With DFT-LDA, we obtain for Ruddlesden-Popper Ba3Ti2O7 ((001) film at +2% biaxial strain, space group Fmm2, the ideal Ruddlesden-Popper cell's axes a ≤ b) (remark: the same calculation in r2SCAN+rVV10 missed its lab check; the cell is polar, so this may be a frozen ferroelectric's response; r2SCAN+rVV10 missed a lab check of how strain shifts anatase's soft mode) an a-axis soft-mode frequency of 148 1/cm, a soft phonon frequency for polarization along b of 148 1/cm, a soft-mode frequency ω$_s$ in the c direction of 184 1/cm, a fractional soft-mode contribution to ε$_{ion}$ along a of 0.36, a soft-mode share of the b-axis lattice permittivity of 0.36 and a proportion of the ionic dielectric response along c arising from the soft phonon of 0.34. With DFT-LDA, we obtain for rutile TiO2 with 1 Si for Ti in 8 formula units ((110) film clamped to the lattice of MoO2, space group Cm, the ideal rutile cell's axes a ≤ b) (remark: the same calculation in r2SCAN+rVV10 missed its lab check; for one orientation of the dopants; the cell is polar, so this may be a frozen ferroelectric's response; r2SCAN+rVV10 missed a lab check of how strain shifts anatase's soft mode; undoped rutile TiO2 comes out much too soft) an a-axis soft-mode frequency of 170 1/cm, a soft phonon frequency for polarization along b of 170 1/cm, a soft-mode frequency ω$_s$ in the c direction of 142 1/cm, a fractional soft-mode contribution to ε$_{ion}$ along a of 0.31, a soft-mode share of the b-axis lattice permittivity of 0.31 and a proportion of the ionic dielectric response along c arising from the soft phonon of 0.18. Calculations on Te-substituted rutile TiO$_2$ (4 Te_Ti per 8-f.u. cell) (stress-free P1 structure, single quasirandom configuration, undistorted rutile axes chosen so that a ≤ b) with DFT-LDA (remark: the same calculation in r2SCAN+rVV10 missed its lab check; functionals give different forms of the rutile cell; the cell is polar, so this may be a frozen ferroelectric's response; undoped rutile TiO2 comes out much too soft) yield an a-axis soft-mode frequency of 207 1/cm, a soft phonon frequency for polarization along b of 248 1/cm, a soft-mode frequency ω$_s$ in the c direction of 153 1/cm, a fractional soft-mode contribution to ε$_{ion}$ along a of 0.16, a soft-mode share of the b-axis lattice permittivity of 0.14 and a proportion of the ionic dielectric response along c arising from the soft phonon of 0.13. Calculations on perovskite SrTiO3 with 3 Ba for Sr in 4 formula units (lowest arrangement found, (111) film clamped to the lattice of SrRuO3, space group Pm, pseudocubic axes a ≤ b ≤ c) with r2SCAN+rVV10 (remark: this method missed its lab check; for one orientation of the dopants; the cell is polar, so this may be a frozen ferroelectric's response; r2SCAN+rVV10 missed a lab check of how strain shifts anatase's soft mode; omits the quantum motion that keeps real SrTiO3 non-polar) yield an a-axis soft-mode frequency of 166 1/cm, a soft phonon frequency for polarization along b of 165 1/cm, a soft-mode frequency ω$_s$ in the c direction of 165 1/cm, a fractional soft-mode contribution to ε$_{ion}$ along a of 0.33, a soft-mode share of the b-axis lattice permittivity of 0.10 and a proportion of the ionic dielectric response along c arising from the soft phonon of 0.10. With r2SCAN+rVV10, we obtain for a rutile cell of 8 TiO$_2$ formula units with 1 Ti replaced with Zn and 1 O atom removed (most stable of the configurations tested, unstressed, monoclinic Cm, axes as in ideal rutile with a ≤ b) (remark: this method missed its lab check; the cell is polar, so this may be a frozen ferroelectric's response; undoped rutile TiO2 comes out much too soft) an a-axis soft-mode frequency of 107 1/cm, a soft phonon frequency for polarization along b of 107 1/cm, a soft-mode frequency ω$_s$ in the c direction of 122 1/cm, a fractional soft-mode contribution to ε$_{ion}$ along a of 0.21, a soft-mode share of the b-axis lattice permittivity of 0.21 and a proportion of the ionic dielectric response along c arising from the soft phonon of 0.40. Calculations on the rutile polymorph of TiO$_2$ ((101) film at 0% biaxial strain, space group P42/mnm, the ideal rutile cell's axes) with r2SCAN+rVV10 (remark: this method missed its lab check; r2SCAN+rVV10 missed a lab check of how strain shifts anatase's soft mode; undoped rutile TiO2 comes out much too soft) yield an a-axis soft-mode frequency of 111 1/cm, a soft phonon frequency for polarization along b of 111 1/cm, a soft-mode frequency ω$_s$ in the c direction of 106 1/cm, a fractional soft-mode contribution to ε$_{ion}$ along a of 0.99, a soft-mode share of the b-axis lattice permittivity of 0.99 and a proportion of the ionic dielectric response along c arising from the soft phonon of 1. Calculations on a rutile TiO$_2$/GeO$_2$ (001) superlattice (period: 2 + 2 cation planes, stress: 0, space group: P$\bar{4}$21m, axes: ideal rutile, a ≤ b) with DFT-LDA (remark: the same calculation in r2SCAN+rVV10 missed its lab check; undoped rutile TiO2 comes out much too soft) yield an a-axis soft-mode frequency of 66 1/cm, a soft phonon frequency for polarization along b of 66 1/cm, a soft-mode frequency ω$_s$ in the c direction of 363 1/cm, a fractional soft-mode contribution to ε$_{ion}$ along a of 0.86, a soft-mode share of the b-axis lattice permittivity of 0.86 and a proportion of the ionic dielectric response along c arising from the soft phonon of 0.98. Calculations on perovskite-type SrHfO$_3$ in which lanthanum replaces 1 of the strontium atoms and nitrogen replaces 1 of the oxygen atoms in 8 formula units (lowest in energy of the configurations tested, no applied stress, space group Pm, referred to pseudocubic axes a ≤ b ≤ c) with DFT-LDA (remark: the same calculation in r2SCAN+rVV10 missed its lab check) yield an a-axis soft-mode frequency of 187 1/cm, a soft phonon frequency for polarization along b of 187 1/cm, a soft-mode frequency ω$_s$ in the c direction of 130 1/cm, a fractional soft-mode contribution to ε$_{ion}$ along a of 0.16, a soft-mode share of the b-axis lattice permittivity of 0.13 and a proportion of the ionic dielectric response along c arising from the soft phonon of 0.21. Calculations on a (001) superlattice of rock-salt SrO and BaO (1 and 1 cation planes in turn, stress-free, space group P4/mmm, pseudocubic axes a ≤ b) with r2SCAN+rVV10 (remark: this method missed its lab check; functionals disagree on whether it's polar; its symmetry isn't settled) yield an a-axis soft-mode frequency of 82 1/cm, a soft phonon frequency for polarization along b of 82 1/cm, a soft-mode frequency ω$_s$ in the c direction of -4 1/cm, a fractional soft-mode contribution to ε$_{ion}$ along a of 0.70, a soft-mode share of the b-axis lattice permittivity of 0.70 and a proportion of the ionic dielectric response along c arising from the soft phonon of 1. Calculations on S-substituted anatase TiO$_2$ (1 S on O sites per 8 formula units) (stress-free, space group Cm, the ideal anatase cell's axes a ≤ b) with DFT-LDA (remark: the same calculation in r2SCAN+rVV10 missed its lab check; functionals give different space groups; the cell is polar, so this may be a frozen ferroelectric's response) yield an a-axis soft-mode frequency of 257 1/cm, a soft phonon frequency for polarization along b of 44 1/cm, a soft-mode frequency ω$_s$ in the c direction of 329 1/cm, a fractional soft-mode contribution to ε$_{ion}$ along a of 0.25, a soft-mode share of the b-axis lattice permittivity of 0.74 and a proportion of the ionic dielectric response along c arising from the soft phonon of 0.41. With r2SCAN+rVV10, we obtain for CaTiO$_3$ perovskite ((001) epilayer on SrVO$_3$ with no strain relaxation, P21/m structure, pseudocubic coordinates with a ≤ b) (remark: this method missed its lab check; r2SCAN+rVV10 missed a lab check of how strain shifts anatase's soft mode) an a-axis soft-mode frequency of 48 1/cm, a soft phonon frequency for polarization along b of 45 1/cm, a soft-mode frequency ω$_s$ in the c direction of 82 1/cm, a fractional soft-mode contribution to ε$_{ion}$ along a of 0.90, a soft-mode share of the b-axis lattice permittivity of 0.98 and a proportion of the ionic dielectric response along c arising from the soft phonon of 0.91. With GGA-PBEsol, we obtain for RP-structured Sr$_2$TiO$_4$ (I4/mmm phase under +1% (001) epitaxial strain, Ruddlesden-Popper aristotype axes chosen so that a ≤ b) (remark: the same calculation in r2SCAN+rVV10 missed its lab check; r2SCAN+rVV10 missed a lab check of how strain shifts anatase's soft mode) an a-axis soft-mode frequency of 84 1/cm, a soft phonon frequency for polarization along b of 84 1/cm, a soft-mode frequency ω$_s$ in the c direction of 212 1/cm, a fractional soft-mode contribution to ε$_{ion}$ along a of 0.94, a soft-mode share of the b-axis lattice permittivity of 0.94 and a proportion of the ionic dielectric response along c arising from the soft phonon of 0.32. Calculations on the 8-formula-unit anatase TiO$_2$ cell containing 1 substitutional Lu_Ti and 1 interstitial H_i (lowest-energy configuration found, zero stress, space group Cm, ideal anatase axes with a ≤ b) with GGA-PBEsol (remark: the same calculation in r2SCAN+rVV10 missed its lab check; the cell is polar, so this may be a frozen ferroelectric's response) yield an a-axis soft-mode frequency of 124 1/cm, a soft phonon frequency for polarization along b of 51 1/cm, a soft-mode frequency ω$_s$ in the c direction of 264 1/cm, a fractional soft-mode contribution to ε$_{ion}$ along a of 0.14, a soft-mode share of the b-axis lattice permittivity of 0.31 and a proportion of the ionic dielectric response along c arising from the soft phonon of 0.12. Calculations on perovskite SrTiO3 with 3 Ba for Sr in 4 formula units (lowest arrangement found, (110) film at 0% biaxial strain, space group Pm, pseudocubic axes a ≤ b) with r2SCAN+rVV10 (remark: this method missed its lab check; for one orientation of the dopants; the cell is polar, so this may be a frozen ferroelectric's response; r2SCAN+rVV10 missed a lab check of how strain shifts anatase's soft mode; omits the quantum motion that keeps real SrTiO3 non-polar) yield an a-axis soft-mode frequency of 167 1/cm, a soft phonon frequency for polarization along b of 167 1/cm, a soft-mode frequency ω$_s$ in the c direction of 169 1/cm, a fractional soft-mode contribution to ε$_{ion}$ along a of 0.22, a soft-mode share of the b-axis lattice permittivity of 0.22 and a proportion of the ionic dielectric response along c arising from the soft phonon of 0.29. With GGA-PBEsol, we obtain for TiO$_2$ (anatase, 8 f.u.) with Al on 2 of the Ti sites and F on 2 of the O sites (most stable arrangement identified, P2221 cell fully relaxed at 0 GPa, ideal anatase axis convention with a ≤ b) (remark: the same calculation in r2SCAN+rVV10 missed its lab check) an a-axis soft-mode frequency of 233 1/cm, a soft phonon frequency for polarization along b of 233 1/cm, a soft-mode frequency ω$_s$ in the c direction of 286 1/cm, a fractional soft-mode contribution to ε$_{ion}$ along a of 0.14, a soft-mode share of the b-axis lattice permittivity of 0.14 and a proportion of the ionic dielectric response along c arising from the soft phonon of 0.26. Calculations on Ruddlesden-Popper Sr2TiO4 with 4 Pb for Sr in 4 formula units (lowest arrangement found, stress-free, space group P21/m, the ideal Ruddlesden-Popper cell's axes a ≤ b) with DFT-LDA (remark: the same calculation in r2SCAN+rVV10 missed its lab check) yield an a-axis soft-mode frequency of 151 1/cm, a soft phonon frequency for polarization along b of 121 1/cm, a soft-mode frequency ω$_s$ in the c direction of 195 1/cm, a fractional soft-mode contribution to ε$_{ion}$ along a of 0.53, a soft-mode share of the b-axis lattice permittivity of 0.11 and a proportion of the ionic dielectric response along c arising from the soft phonon of 0.43.